Calculated properties

Calculations on Ba2MgO6Sb (Fm-3m) with r²SCAN yield a density of states at the Fermi level of 0.52 per eV per atom.
With r²SCAN, we obtain for MoPt6Ta (Pmm2) a density of states at the Fermi level of 0.51 per eV per atom.
Calculations on Ag2GaInSr (Imm2) with r²SCAN yield a density of states at the Fermi level of 0.40 per eV per atom.
Calculations on Ga6RuY2 (P-3m1) with r²SCAN yield a density of states at the Fermi level of 0.64 per eV per atom.
With r2SCAN+rVV10, we obtain for BiLaPd (P6_3/mmc) a density of states at the Fermi level of 0.12 per eV per atom.
With r²SCAN, we obtain for HfNi4Sc2Si4 (Immm) a density of states at the Fermi level of 0.59 per eV per atom.
With r²SCAN, we obtain for Ni6PdPt12 (R-3) a density of states at the Fermi level of 1.10 per eV per atom.
With r²SCAN, we obtain for Ge3MnPd4Sr2 (P-4m2) a density of states at the Fermi level of 0.44 per eV per atom.
With r²SCAN, we obtain for IrMn2V (Fm-3m) a density of states at the Fermi level of 0.52 per eV per atom.
Calculations on AlGa2La5 (I4/mcm) with r²SCAN yield a density of states at the Fermi level of 1.00 per eV per atom.
Calculations on Ce6Os2Pb (C2/m) with r²SCAN yield a density of states at the Fermi level of 1.73 per eV per atom.
Calculations on Cu4Zn3 (I4/mmm) with r²SCAN yield a density of states at the Fermi level of 0.25 per eV per atom.